Calculations on neutral tungsten on the molybdenum site in WMoCuAl5 [P4/mmm] (32 atoms per supercell) with PBEsol yield a density of states within about 0.4 eV of the Fermi energy of 0.183 states/eV per atom.

Calculations on Au substituting for Ru in NbRuNiAl [F-43m] (1 in 8) with HSE06 yield a density of states within about 0.4 eV of the Fermi energy of 0.625 states/eV per atom.

Calculations on a neutral O interstitial in Y3Zn [P4/mmm] (32-atom cell) with PBEsol yield a density of states within about 0.4 eV of the Fermi energy of 1.168 states/eV per atom.

With r2SCAN, we obtain for MnNi6Ga [P-6m2] a density of states within about 0.4 eV of the Fermi energy of 0.730 states/eV per atom, a spin polarization ratio near the Fermi energy of -43.65 % and a largest local magnetic moment (spin contribution) of 3.684 μB.

Calculations on Pt substituting for Fe in Ta2VFe [P4/mmm] (1 in 8) with r2SCAN+rVV10 (remark: doubtful) yield a density of states within about 0.4 eV of the Fermi energy of 0.789 states/eV per atom, a spin polarization ratio near the Fermi energy of 13.77 %, a net magnetic moment of the simulation cell (spin only) of 2.937 μB and a largest local magnetic moment (spin contribution) of 1.563 μB.

With r2SCAN+rVV10, we obtain for a neutral vanadium vacancy (site 3 of 3) in V3Cr3Mn2 [Pmmm] (32 atoms per supercell) a density of states within about 0.4 eV of the Fermi energy of 0.717 states/eV per atom.

With r2SCAN+D3(BJ), we obtain for Nb2W2S5Se3 [Pm] a density of states within about 0.4 eV of the Fermi energy of 0.473 states/eV per atom.

Calculations on selenium substituting for sulfur (site 10 of 10) in Ta2W3S10 [P1] (sublattice concentration 1/20) with EV93 yield a density of states within about 0.4 eV of the Fermi energy of 0.316 states/eV per atom.

Calculations on a neutral Si-on-Fe antisite (14-fold site) in Fe12B5Si [Immm] (36-atom cell) with PBEsol yield a density of states within about 0.4 eV of the Fermi energy of 1.025 states/eV per atom, a spin polarization ratio near the Fermi energy of -2.54 %, a net magnetic moment of the simulation cell (spin only) of 5.92 μB and a largest local magnetic moment (spin contribution) of 0.981 μB.

Calculations on chromium substituting for manganese in G-phase MnAl12 (sublattice concentration 1/4) with r2SCAN yield a density of states within about 0.4 eV of the Fermi energy of 0.290 states/eV per atom.

With OFR2, we obtain for SrAgCuSi2 [I-4m2] a density of states within about 0.4 eV of the Fermi energy of 0.325 states/eV per atom.

Calculations on a neutral magnesium vacancy (8-fold site) in Mg4Cu5Zn [P4/mmm] (40 atoms per supercell) with PBEsol yield a density of states within about 0.4 eV of the Fermi energy of 0.304 states/eV per atom.

Calculations on neutral interstitial platinum in Ti3Pt4Si4 [C2/m] (33 atoms per supercell) with AM05 yield a density of states within about 0.4 eV of the Fermi energy of 0.617 states/eV per atom.

Calculations on a neutral tin vacancy in SnGe5C2 [P1] (32 atoms per supercell) with HSE06 yield a density of states within about 0.4 eV of the Fermi energy of 0.122 states/eV per atom.

Calculations on mercury substituting for aluminum in Mg3ZnAl3 [P63/m] (sublattice concentration 1/12) with LDA (remark: doubtful) yield a density of states within about 0.4 eV of the Fermi energy of 0.353 states/eV per atom.

With HSE06, we obtain for Mn substituting for Fe in D019 Fe3Ga [P63/mmc] (1 in 18) (remark: doubtful: the cells may differ in a second way, such as a distortion that only some of them made, so their differences needn't come from the stated change) a density of states within about 0.4 eV of the Fermi energy of 0.359 states/eV per atom, a spin polarization ratio near the Fermi energy of -38.14 % and a net magnetic moment of the simulation cell (spin only) of 50.16 μB.

Calculations on a neutral Rh-on-Sn antisite in CrRh2Sn [I4/mmm] (32-atom cell) with r2SCAN+rVV10 (remark: doubtful: the average over energy may be far from the value at the Fermi level itself, and can even change the other way) yield a density of states within about 0.4 eV of the Fermi energy of 0.656 states/eV per atom.

With PBEsol, we obtain for a neutral niobium vacancy (site 2 of 2) in HfTaNbN3 [P3m1] (48 atoms per supercell) a density of states within about 0.4 eV of the Fermi energy of 0.303 states/eV per atom.

Calculations on a neutral Pt vacancy (site 3 of 3) in PdPt3Ge2 [Pmc21] (24-atom cell) with LDA yield a density of states within about 0.4 eV of the Fermi energy of 0.234 states/eV per atom.

With PBEsol, we obtain for bismuth substituting for germanium in Sc4Ru7Ge6 [Im-3m] (sublattice concentration 1/12) a density of states within about 0.4 eV of the Fermi energy of 0.748 states/eV per atom.

Calculations on N substituting for C in Nb3SiC [Cmcm] (1 in 6) with PBEsol yield a density of states within about 0.4 eV of the Fermi energy of 0.446 states/eV per atom.

Calculations on calcium substituting for gold in Nb3Au2 [I4/mmm] (sublattice concentration 1/10) with LDA yield a density of states within about 0.4 eV of the Fermi energy of 0.687 states/eV per atom.

With HSE06, we obtain for Ti4Nb4Zn [I4/mmm] a density of states within about 0.4 eV of the Fermi energy of 1.013 states/eV per atom.

Calculations on a neutral copper vacancy in Au2Cu2Sn [P4/mbm] (30 atoms per supercell) with PBEsol yield a density of states within about 0.4 eV of the Fermi energy of 0.280 states/eV per atom.

With PBEsol, we obtain for Si substituting for Al in La4AgZn2Al [R-3m] (1 in 4) a density of states within about 0.4 eV of the Fermi energy of 0.931 states/eV per atom.

Calculations on a neutral lanthanum vacancy (next to 2 As, 1 Ge and 3 Te) in La6Ge2AsTe3 [P-1] (36 atoms per supercell) with HSE12s (remark: doubtful: the average over energy may be far from the value at the Fermi level itself, and can even change the other way) yield a density of states within about 0.4 eV of the Fermi energy of 0.199 states/eV per atom.

With r2SCAN+D3(BJ), we obtain for a neutral selenium vacancy (next to 3 In and 1 Sn) in SnGeIn4Se8 [R3m] (28 atoms per supercell) a density of states within about 0.4 eV of the Fermi energy of 0.071 states/eV per atom.

With HSE06, we obtain for scandium substituting for tantalum in TiTaV2Ge2 [P4mm] (sublattice concentration 1/4) a density of states within about 0.4 eV of the Fermi energy of 0.333 states/eV per atom.

Calculations on gallium substituting for boron in BaPt4B4 [I4/m] (sublattice concentration 1/12) with r2SCAN+SOC yield a density of states within about 0.4 eV of the Fermi energy of 0.252 states/eV per atom.

Calculations on ScCuAgAl3 [P63/mmc] with r2SCAN yield a density of states within about 0.4 eV of the Fermi energy of 0.286 states/eV per atom.

With PBEsol, we obtain for silicon substituting for indium (site 2 of 2) in AuAg15In4 [P4/mmm] (sublattice concentration 1/8) a density of states within about 0.4 eV of the Fermi energy of 0.296 states/eV per atom.

Calculations on Nb2W2S5Te3 [P3m1] with LDA yield a density of states within about 0.4 eV of the Fermi energy of 0.491 states/eV per atom.